Computed values

intermetallic IrPt2 (No. 71) (+2% (001) biaxial strain) was studied in DFT (PBE), where its maximum first-shell bond length around iridium equals 2.855 Å and its out-of-plane strain ε⊥ for the (001) orientation equals -1.627 %.

Within PBE+U, the sodium chromium oxide NaCr11O17 (No. 160) is found to have a magnetic moment per atom of 1.1 μB per atom.